First-principles data

Crystal & Symmetry & Case & Theory & Result & observed \\
\hline
As10Cs2Na2P2Si11Sn & Pm & - & r²SCAN & density 3.31 g/cm³; energy above competing phases 22 meV/atom; cohesive energy 3.64 eV/atom & - \\
AlGeNa & R-3m & - & r²SCAN & density 3.10 g/cm³; energy above competing phases 85 meV/atom; cohesive energy 3.02 eV/atom & - \\
Se3TeW2 & P3m1 & - & r²SCAN+rVV10 & density 9.29 g/cm³; energy above competing phases 32 meV/atom; cohesive energy 5.02 eV/atom & - \\
Zr7Nb2N9 & Fm-3m & - & r²SCAN & density 7.46 g/cm³; energy above competing phases 60 meV/atom; cohesive energy 7.08 eV/atom; states at Fermi level 0.37 per eV per atom & - \\
HfSSe & P-3m1 & - & r²SCAN & density 6.40 g/cm³; energy above competing phases 7 meV/atom; cohesive energy 5.62 eV/atom & - \\
BBa2LuN2O2 & C2/m & - & r²SCAN & density 6.47 g/cm³; cohesive energy 5.98 eV/atom & - \\
NiY2Zn & Amm2 & - & MS2 & density 5.85 g/cm³; states at Fermi level 0.91 per eV per atom & - \\
HfHg2Se2 & P-3m1 & - & r²SCAN+rVV10 & density 9.10 g/cm³; energy above competing phases 48 meV/atom; cohesive energy 3.59 eV/atom & - \\
LaNiO3 & R-3 & - & r²SCAN & density 7.09 g/cm³; energy above competing phases 49 meV/atom; cohesive energy 5.86 eV/atom & LaNiO3 (rhombohedral, R-3c): density 7.219 g/cm³ \\
C4HfWZr2 & P63/mmc & - & r²SCAN & density 10.20 g/cm³; cohesive energy 7.82 eV/atom; states at Fermi level 0.058 per eV per atom & - \\
Bi4IO16Ta3 & P1 & - & r²SCAN+rVV10 & density 8.79 g/cm³; energy above competing phases 44 meV/atom; cohesive energy 5.45 eV/atom & - \\
Cl12HfMo6S14 & R-3m & - & r²SCAN+D4 & density 3.32 g/cm³ & - \\
Ge2SeTe & R-3m & - & r²SCAN+rVV10 & density 6.08 g/cm³; energy above competing phases 74 meV/atom; cohesive energy 3.41 eV/atom & - \\
DyNaO2 & I41/amd & - & r²SCAN+rVV10 & density 6.78 g/cm³; energy above competing phases -127 meV/atom & - \\
C8Mg4Ta5 & Immm & - & r²SCAN & density 8.94 g/cm³; cohesive energy 6.58 eV/atom; states at Fermi level 0.222 per eV per atom & - \\
Se19Ta14Te7 & R3 & - & r²SCAN & density 8.82 g/cm³; energy above competing phases 24 meV/atom; cohesive energy 5.15 eV/atom; states at Fermi level 0.28 per eV per atom & - \\
BFePt & Cmcm & spin polarization neglected & r²SCAN & density 14.01 g/cm³; cohesive energy 5.57 eV/atom; states at Fermi level 0.615 per eV per atom & - \\
stannite-type Cu2MgSe4Sn & - & - & r²SCAN+rVV10 & density 5.13 g/cm³; energy above competing phases 29 meV/atom; cohesive energy 3.65 eV/atom & density 5.197 g/cm³ (tetragonal, polycrystal, calculated from X-ray cell) \\
H4KN6NaO18 & P1 & - & r²SCAN+D3 & density 2.07 g/cm³; energy above competing phases 15 meV/atom & - \\
Ba11BiCu6O36W6 & P1 & - & HSE & density 7.69 g/cm³; energy above competing phases 38 meV/atom & - \\
C7Te2Zr8 & P-3m1 & - & r²SCAN & density 6.64 g/cm³; energy above competing phases 44 meV/atom; cohesive energy 7.05 eV/atom; states at Fermi level 0.21 per eV per atom & - \\
Cu2SSe & P3m1 & - & r²SCAN & density 5.45 g/cm³; cohesive energy 3.54 eV/atom; states at Fermi level 0.309 per eV per atom & - \\
La2W2O9 & P21/c & - & r²SCAN & density 7.58 g/cm³; energy above competing phases -28 meV/atom; cohesive energy 6.83 eV/atom & - \\
Al5LiSb4Te2 & Cm & - & r²SCAN+rVV10 & density 4.19 g/cm³; energy above competing phases 41 meV/atom; cohesive energy 3.44 eV/atom & - \\